[PBE+D3(BJ)] Ga6SeS5 (#8), biaxial ε_∥ = +3%, (100) plane (remark: doubtful): energy relative to the unstrained structure = 7.449 meV per atom
[DFT-PBEsol] TaBiV2O10 (Pm) (remark: doubtful: it includes the strain energy of another functional's geometry): formation energy per atom = -2.0 eV/atom
[rev-vdW-DF2] CuBiNH (#160): formation energy per atom = 0.7 eV/atom
[DFT-PBEsol] ThCr2Si2-type LaCo2P2, FM state: V/N = 15 Å³ per atom